Crystal	Case	Method	Remark	Ionization potential [eV]
LuTlPI	2D form, two layers, parallel, Tl over I	rVV10	doubtful	5.46
ordered AlSe0.5S0.5	2D form, two layers, parallel, Se over Al	HSEsol	-	6.38
BiSbSe2Te	2D form	PBEsol+D3	-	5.61
MoTe2	2D form	rev-vdW-DF2	-	5.09
WSeTe	2D form, two layers, turned 180°, Te over a hollow	r²SCAN+rVV10	doubtful	5.50
Sb2Se2Te	sheet, two layers, turned 180°, Se over Sb	PBE+D3	doubtful	4.41
WSSe	sheet, two layers, parallel, S over Se	r²SCAN+D3(BJ)+SOC	doubtful	4.32
InGaSeTe	2D form, two layers, parallel, Te over In	PBE+D3(BJ)	doubtful	5.61
ZrS2	2D form, two layers, parallel, S over a deeper S	HSEsol	-	6.94
SnS2	2D form	HSEsol	-	7.38
BiSbSe3	2D form, two layers, turned 180°, Se over a deeper Se	HSE06 hybrid DFT	doubtful	5.72
PbCl2	2D form, two layers, turned 180°, Cl over Cl	rev-vdW-DF2	-	7.50